When the point defect Ge_Rh[0] in strontium palladium rhodium germanide SrPdRhGe2 (No. 129) (calculated in a cell of 30 atoms) is calculated with PBEsol, the density of states within about 0.4 eV of the Fermi energy is 0.457 states/eV per atom.
We ran LDA on V substituting for Ti in SrTiIr (P4/nmm) (1 in 8) and found that its density of states within about 0.4 eV of the Fermi energy is 0.933 states/eV per atom.
When the point defect Hf_Mo (site 4 of 5) in Ti-Mo compound TiMo11 (No. 12) (1 out of 33) is calculated with r2SCAN, the density of states within about 0.4 eV of the Fermi energy is 0.538 states/eV per atom.
We ran r2SCAN on Ga substituting for Al (next to 9 Al and 3 Cr) in Cr5Al8 (R3m) (1 in 16) (remark: doubtful) and found that its density of states within about 0.4 eV of the Fermi energy is 0.511 states/eV per atom, its degree of spin polarisation around EF is -25.89 %, its cell spin magnetic moment is 7.993 μ_B and its highest spin magnetic moment among all atomic sites is 2.231 μ_B.
We ran PBEsol on the point defect Ga_Si (site 1 of 2) in C6 Nb3 Si2 W1 (No. 156) (1 out of 6) and found that its density of states within about 0.4 eV of the Fermi energy is 0.426 states/eV per atom.
When I substituting for S (site 4 of 4) in V2TaMoS8 (Pmm2) (1 in 16) is calculated with r²SCAN+D3(BJ), the density of states within about 0.4 eV of the Fermi energy is 0.340 states/eV per atom, the degree of spin polarisation around EF is -12.92 %, the cell spin magnetic moment is 3.018 μ_B and the highest spin magnetic moment among all atomic sites is 1.027 μ_B.
We ran r²SCAN+D3(BJ) on Se substituting for S (site 4 of 4) in Zr2TiVS8 (P2/m) (1 in 16) and found that its density of states within about 0.4 eV of the Fermi energy is 0.191 states/eV per atom, its degree of spin polarisation around EF is 83.90 %, its cell spin magnetic moment is 2 μ_B and its highest spin magnetic moment among all atomic sites is 1.492 μ_B.
We ran HSE06 on Ba7Au2In2 (C2/m) (remark: doubtful: the average over energy may be far from the value at the Fermi level itself, and can even change the other way) and found that its density of states within about 0.4 eV of the Fermi energy is 0.875 states/eV per atom.
We ran rMS-RPBEl on the copper gold silicide CuAu23Si4 (No. 139) and found that its density of states within about 0.4 eV of the Fermi energy is 0.314 states/eV per atom.
When the point defect Vac_V[0] (site 2 of 2) in vanadium manganese oxide V3MnO8 (No. 5) (calculated in a cell of 24 atoms) is calculated with BEEF-vdW (remark: not the ground state), the density of states within about 0.4 eV of the Fermi energy is 0.441 states/eV per atom, the degree of spin polarisation around EF is 40.24 %, the cell spin magnetic moment is 6.7 μ_B and the highest spin magnetic moment among all atomic sites is 2.369 μ_B.
We ran r²SCAN+D3(BJ) on NbMoS3Se (P1) and found that its density of states within about 0.4 eV of the Fermi energy is 0.527 states/eV per atom.
When the point defect V_As[0] in As1 Bi1 Sc4 Se2 (No. 10) (calculated in a cell of 32 atoms) is calculated with LDA, the density of states within about 0.4 eV of the Fermi energy is 0.539 states/eV per atom.
We ran optPBE-vdW on the magnesium mercury oxide MgHg4O5 (No. 87) and found that its density of states within about 0.4 eV of the Fermi energy is 0.266 states/eV per atom.
When Hf4 Se5 Ta1 Te5 (No. 156) is calculated with HISS, the density of states within about 0.4 eV of the Fermi energy is 0.183 states/eV per atom.
We ran HSE12s on Ga6Al2N5As3 (P1) and found that its density of states within about 0.4 eV of the Fermi energy is 0.026 states/eV per atom.
When Lu6Zn5Si (Cmmm) is calculated with r2SCAN, the density of states within about 0.4 eV of the Fermi energy is 0.553 states/eV per atom.
When C3 Mo2 Si1 Ti6 (No. 5) is calculated with PBEsol, the density of states within about 0.4 eV of the Fermi energy is 0.629 states/eV per atom.
We ran vdW-DF on the point defect Br_Te (site 3 of 3) in Ge1 La6 Te5 (No. 12) (1 out of 15) and found that its density of states within about 0.4 eV of the Fermi energy is 0.637 states/eV per atom.
We ran HISS on the Au-Ag compound AuAg2 (No. 70) and found that its density of states within about 0.4 eV of the Fermi energy is 0.231 states/eV per atom.
We ran r²SCAN+SOC on Al2 Cu1 Mg1 Pd2 Y3 (No. 38) and found that its density of states within about 0.4 eV of the Fermi energy is 0.589 states/eV per atom.
When the point defect C_i[0] in hafnium tantalum niobium nitride HfTa2Nb3N6 (No. 187) (calculated in a cell of 48 atoms) is calculated with HSEsol, the density of states within about 0.4 eV of the Fermi energy is 0.164 states/eV per atom.
We ran SOGGA on the W-Pt-In compound WPt9In2 (No. 123) and found that its density of states within about 0.4 eV of the Fermi energy is 0.516 states/eV per atom.
When the point defect Cu_Co (site 1 of 2) in Co2 Ga2 Ir1 Mn2 Ni1 (No. 115) (1 out of 8) is calculated with PBEsol, the density of states within about 0.4 eV of the Fermi energy is 0.530 states/eV per atom, the degree of spin polarisation around EF is 31.43 %, the cell spin magnetic moment is 34.05 μ_B and the highest spin magnetic moment among all atomic sites is 3.120 μ_B.
When the point defect V_Mg[0] (14-fold site) in Sr-Mg-Al compound Sr4Mg3Al (No. 123) (calculated in a cell of 32 atoms) is calculated with PBEsol, the density of states within about 0.4 eV of the Fermi energy is 0.809 states/eV per atom.
We ran PBEsol on the point defect Pd_Mg[0] in Mg-Pd-In compound MgPd4In3 (No. 139) (calculated in a cell of 32 atoms) and found that its density of states within about 0.4 eV of the Fermi energy is 0.366 states/eV per atom.
We ran rVV10 on the ruthenium iodide RuI3 (No. 193) (remark: doubtful: the cell's symmetry or starting geometry may have kept it from a lower structure) and found that its density of states within about 0.4 eV of the Fermi energy is 0.936 states/eV per atom.
When Zn substituting for Ge (site 1 of 2) in SrLaRu2Ge2 (P4mm) (1 in 8) is calculated with PBEsol, the density of states within about 0.4 eV of the Fermi energy is 0.644 states/eV per atom.
When the zirconium palladium nickel arsenide Zr3Pd3NiAs4 (No. 6) is calculated with HSE06, the density of states within about 0.4 eV of the Fermi energy is 0.165 states/eV per atom.
When the tin bismuth telluride Sn3BiTe4 (No. 166) is calculated with SOGGA, the density of states within about 0.4 eV of the Fermi energy is 0.489 states/eV per atom.
We ran HSEsol on the titanium aluminum nitride TiAlN (No. 119) (remark: doubtful: the average over energy may be far from the value at the Fermi level itself, and can even change the other way) and found that its density of states within about 0.4 eV of the Fermi energy is 0.401 states/eV per atom.
We ran HSE06 on Pt substituting for Ag (next to 3 Ga and 6 Sc) in ScAgGa (P31m) (1 in 9) and found that its density of states within about 0.4 eV of the Fermi energy is 0.290 states/eV per atom.
We ran HSE06 on the hafnium zirconium phosphide HfZr5P6 (No. 12) and found that its density of states within about 0.4 eV of the Fermi energy is 0.431 states/eV per atom.